DFT results

r²SCAN predicts that LiAuPo (F-43m) has a formation energy of -0.50 eV/atom.
r2SCAN+rVV10 predicts that C10H13Cl3N4Ni (Cc, monoclinic) has a formation energy of -0.25 eV/atom.
r²SCAN predicts that Mg2Pd9Bi (P4/mmm, tetragonal) has a formation energy of -0.40 eV/atom.
r2SCAN+rVV10 predicts that CsCuSbSe3 (P21/m, monoclinic) has a formation energy of -0.59 eV/atom.
r2SCAN+rVV10 gives Sr3P2 (tristrontium diphosphide) (Ia-3, cubic) a formation energy of -1.24 eV/atom. As measured, Sr3P2 (phase not stated) has a formation enthalpy of -152 kcal/mol (298 K).
r²SCAN gives SrCu4Si2 (I4/mcm) a formation energy of -0.24 eV/atom.
r2SCAN+rVV10 gives MnAsS4 (C2/m, monoclinic) a formation energy of -0.42 eV/atom.
r2SCAN+rVV10 gives RbMnPS4 (I4/mcm, tetragonal) a formation energy of -0.81 eV/atom.
r²SCAN gives Ir5B4 (P63/mmc, hexagonal) a formation energy of -0.21 eV/atom.
r²SCAN gives YUS3 (Pnma, orthorhombic) a formation energy of -2.17 eV/atom.
r²SCAN gives NdIrGe (Pnma, orthorhombic) a formation energy of -0.90 eV/atom.
r2SCAN+U gives BaCeCl4 (C2/c) a formation energy of -2.70 eV/atom.
r²SCAN predicts that Ti2W2Mn (I4/mmm, tetragonal) has a formation energy of -0.05 eV/atom.
r2SCAN+U predicts that Na4FeSbO6 (C2, monoclinic) has a formation energy of -1.89 eV/atom.
r2SCAN+rVV10 gives Tl2CuSnCl6 (Fm-3m) a formation energy of -1.11 eV/atom.
r²SCAN gives Sc2Au2In (P4/mbm, tetragonal) a formation energy of -0.82 eV/atom.